Calculated properties

formula  symmetry  case  observed  theory  result
Heusler Co2MnSi  Fm-3m  -  a = 5.67 Å (L21)  LDA  density 7.964 g/cm³; mean distance to the nearest neighbour 2.387 Å; lattice constant a 5.513 Å; mean distance from the Mn site to its 8 nearest neighbours 2.387 Å
SnCaO2Se  Amm2  -  -  PBE  density 4.936 g/cm³; mean distance to the nearest neighbour 2.353 Å; lattice constant a 5.342 Å; lattice constant b 5.850 Å; lattice constant c 5.808 Å; mean distance from the Sn site to its 2 nearest neighbours 2.064 Å
LaInN2  P4/mmm  -  -  PBEsol  density 7.441 g/cm³; mean distance to the nearest neighbour 2.463 Å; lattice constant a 3.572 Å; lattice constant c 4.927 Å; mean distance from the In site to its 6 nearest neighbours 2.505 Å
AgCo  R-3m  -  -  PBEsol  density 10.08 g/cm³; mean distance to the nearest neighbour 2.669 Å; lattice constant a 2.669 Å; mean distance from the Co site to its 12 nearest neighbours 2.689 Å
K2TeCl6  P2_1/c  -  K2TeCl6 (phase not stated): density = 2.645 g/cm³  r2SCAN  density 2.591 g/cm³; mean distance to the nearest neighbour 2.692 Å; lattice constant a 7.073 Å; lattice constant b 7.577 Å; lattice constant c 12.14 Å; β of the conventional cell 124.5 °
cubic RuSrO3  -  -  RuSrO3 (orthorhombic, Pnma): density = 6.484 g/cm³  PBEsol  density 6.564 g/cm³; mean distance to the nearest neighbour 2.118 Å; lattice constant a 3.912 Å; shortest distance from Ru to another atom 1.956 Å
AlSc7N8  Fmm2  -  -  r2SCAN  density 3.635 g/cm³; mean distance to the nearest neighbour 2.069 Å; lattice constant a 7.321 Å; lattice constant b 8.932 Å; lattice constant c 12.68 Å; mean distance from the Sc site to its 4 nearest neighbours 2.155 Å
cubic Ba2BiTaO6  Fm-3m  +0.8% biaxial strain in the (001) plane  -  PBE  density 7.639 g/cm³; mean distance to the nearest neighbour 2.253 Å; shortest distance from Ta to its first shell of neighbours 1.997 Å; longest distance from Ta to its first shell of neighbours 2.013 Å; strain normal to the (001) plane -0.411 %
Al4Te2SeS  P3m1  -  -  PBE+D3(BJ)  density 3.700 g/cm³; mean distance to the nearest neighbour 2.519 Å; lattice constant a 3.857 Å; lattice constant c 16.52 Å; mean distance from the Al site to its 4 nearest neighbours 2.541 Å
Ga4Sb3P  P-43m  -  -  PBEsol  density 5.335 g/cm³; mean distance to the nearest neighbour 2.503 Å; lattice constant a 5.945 Å; mean distance from the Sb site to its 4 nearest neighbours 2.627 Å
wurtzite SiGe  P6_3mc  -  -  PBE  density 3.788 g/cm³; mean distance to the nearest neighbour 2.425 Å; lattice constant a 3.953 Å; lattice constant c 6.527 Å; shortest distance from Si to another atom 2.425 Å
AlY2Sc3N6  Cm  -  -  PBEsol  density 4.944 g/cm³; mean distance to the nearest neighbour 2.177 Å; lattice constant a 10.68 Å; lattice constant b 3.241 Å; lattice constant c 9.065 Å; β of the conventional cell 114.8 °